1. wurtzite GaN (P63mc), B on Ga's site next to interstitial N, charge +2, spin 1/2, about Cs symmetry, nucleus: Ga with 4 N at 1.93 to 1.95 Å, 4.98 Å from the atom with the most spin: DD-PBE0 on HSE06 geometries nuclear quadrupole coupling constant (NQCC) of gallium-69 -4.68 MHz, net spin within the atom's Voronoi cell 0.001 electrons